First-principles data

| crystal | space group | system | method | cleavage energy [J/m²] |
|---|---|---|---|---|
| In2TeSe | Cm | sheet, 1 layer | PET-OMat-S+D3(BJ) (machine-learned potential) | 0.31 |
| In$_{2}$SeS | R3m | two-dimensional (2D) nanosheet, N = 2 layers | PBE+D3(BJ) | 0.31 |